Simulation summary

GGA-PBE gives monoclinic CdPbTe2 (Cm, No. 8) a calculated band gap of 0.0 eV. GGA-PBE gives trigonal CuTi (P3m1, No. 156) (on the lattice of AlCu) a mean distance to the nearest neighbour of 2.582 Å and a mean distance from the Ti site to its 12 nearest neighbours of 2.726 Å. SevenNet-l3i5 (machine-learned potential) predicts that hexagonal ordered Si0.5Ge0.5 (P63/mmc, No. 194) has a volume of 18 Å³ per atom. CHGNet 0.3.0 (machine-learned potential) predicts that trigonal BaSb2O6 (P-31m, No. 162) (-1.2% biaxial strain in the (0001) plane) has an energy relative to the unstrained cell of 1.985 meV/atom and a mean in-plane stress, positive in tension of -1.807 GPa.